the (110) Hf<sub>2</sub>VC<sub>3</sub> surface [I4/mmm, #139] (9.0 Å film) was studied in HSE06 hybrid DFT, where its calculated band gap equals 0.0 eV.
Within TASK, a nanosheet of W<sub>2</sub>SeTe<sub>3</sub> [P2/m, #10] (1 layer) is found to have a calculated band gap of 1.3 eV.
Within DFT (PBEsol), a (110) film of YAlSi (about 7 Å thick (on the ordered crystal's own axes), with In for the outermost Al) is found to have a calculated band gap of 0.0 eV.
the (010) Al<sub>2</sub>SSe<sub>2</sub> surface [Imm2, #44] (11.3 Å film) was studied in r2SCAN meta-GGA, where its calculated band gap equals 2.9 eV.
Within optB88-vdW, the (10-10) surface of Ti3W3Al2 [R32] (4.1 Å film) is found to have a calculated band gap of 0.0 eV.
Pb<sub>3</sub>Sn<sub>2</sub>S<sub>3</sub>Se<sub>2</sub> [Cm, #8] was studied in r2SCAN meta-GGA (remark: doubtful: the gap is so narrow that the bands may be crossed or inverted), where its calculated band gap equals 0.1 eV.
Within HSEsol, the (100) Ga<sub>5</sub>N<sub>2</sub>P<sub>3</sub> surface [Imm2, #44] (3.6 Å film) is found to have a calculated band gap of 3.0 eV.
the (001) HfSeTe surface [F-43m, #216] (10.9 Å film) was studied in HISS, where its calculated band gap equals 0.8 eV.